Simulation summary

With PBEsol, we obtain for orthorhombic NaC<sub>2</sub>N<sub>3</sub> in #62 (at the lattice parameters of AgC<sub>2</sub>N<sub>3</sub>) a mean electron mass of 1.37 electron masses.
With AM05, we obtain for hexagonal Bi<sub>2</sub>VZr<sub>3</sub>Sc<sub>3</sub> in #189 (remark: doubtful: it includes the strain energy of another functional's geometry) an energy of formation of -0.24 eV per atom.
Calculations on orthorhombic SrBa<sub>3</sub>Ge<sub>2</sub>O<sub>8</sub> in #38 (shear strain of +1.5% between the [100] and [010] directions) with HSE06 yield a calculated band gap of 4.28 eV.
With PBEsol, we obtain for monoclinic ScLu<sub>3</sub>Ge<sub>4</sub> in #8 (+1% (010) biaxial strain) a volume of 20.3 Å³ per atom.
With r2SCAN, we obtain for Sr2AgCuS2F2 in P-4m2 a volume of 17.9 Å³ per atom.
With PBEsol, we obtain for tetragonal In<sub>4</sub>Fe<sub>5</sub>Mn in #123 a density of 9.072 g/cm³, a mean distance to the nearest neighbour of 2.604 Å, a lattice constant a of 3.057 Å, a lattice constant c of 15.54 Å and a mean distance from the In site to its first shell of neighbours of 2.815 Å.
Calculations on monoclinic C<sub>3</sub>H<sub>5</sub>AuFAs in #11 with r2SCAN+D4+SOC yield an energy of formation of 0.00 eV per atom.
Calculations on Co2InAg3Cu4 in Amm2 with HISS yield a calculated band gap of 0.00 eV.
Calculations on LaAuZn2Si in Imm2 with PET-MAD-S 1.6 (machine-learned potential) yield a volume of 19.1 Å³ per atom.
Calculations on tetragonal Pd<sub>2</sub>BaSi<sub>2</sub> in #129 with MACE-MPA-0 (machine-learned potential) yield an energy of formation of -0.63 eV per atom.
Calculations on Li2AgAuAs4 in P1 with vdW-DF2 yield a volume of 23.3 Å³ per atom.
With r2SCAN, we obtain for orthorhombic Cu<sub>2</sub>GeSe<sub>3</sub> in #44 (+0.75% [010] uniaxial strain) a density of states within about 0.2 eV of the Fermi level of 0.127 states/eV per atom, an energy relative to the unstrained cell of 0.292 meV/atom and a uniaxial stress, positive in tension of 0.648 GPa.
Calculations on Cr8Co in I4/mmm (-1.2% uniaxial strain along [100]) with SevenNet-l3i5 (machine-learned potential) yield a volume of 11.5 Å³ per atom.
With PBEsol, we obtain for tetragonal VGe<sub>2</sub> in #139 a density of states within about 0.2 eV of the Fermi level of 0.425 states/eV per atom and a mean Fermi velocity of 4.856 10⁵ m/s.
Calculations on monoclinic Au<sub>3</sub>K<sub>2</sub>CsC<sub>6</sub> in #12 with r2SCAN yield a mean electron mass of 0.39 electron masses.
With r2SCAN, we obtain for tetragonal IrOs<sub>3</sub>Ta<sub>12</sub> in #139 a calculated band gap of 0.00 eV.